Calculated properties

| Formula | System | Method | Remark | Result |
|---|---|---|---|---|
| Ta(OEt)5 adsorbed on hydroxylated α-Al2O3(0001), with 15.3 bridging OH per nm² | molecularly adsorbed at 0.73 per nm² | r²SCAN+rVV10 | - | shortest Ta-O bond length between adsorbate and surface 2.18 Å; shortest H-bond distance r(H···O), surface-donated 1.79 Å; largest change in Ta-O bond length on adsorption 0.068 Å; largest change in C-O bond length on adsorption 0.013 Å |
| TaCl5 adsorbed on β-Si3N4(0001) with 6.0 OH and 6.0 NH per nm² | coverage 0.67 per nm², intact | r²SCAN+rVV10 | the surface is metastable, as it has a lower form; a bond of the surface opens | shortest Ta-O bond length between adsorbate and surface 2.00 Å; shortest H···Cl hydrogen-bond distance (surface O-H donor) 2.06 Å; largest change in Ta-Cl bond length on adsorption 0.230 Å |